Computed values

Q: What does r2SCAN+rVV10 shifted to the HSE06 gap give for BiAg2CsCl6 (R3)?
A: The direct-transition absorption onset at α = 1 × 10⁴ cm⁻¹ is 4.07 eV, the calculated absorption onset relative to the band gap is 0.24 eV, the direct-transition absorption onset at α = 10 × 10⁴ cm⁻¹ is 4.36 eV, the linear absorption coefficient (direct transitions, 589 nm) is 0.00 per μm and the theoretical maximum power conversion efficiency of a 0.5 μm thick solar cell from direct absorption is 0.0 %.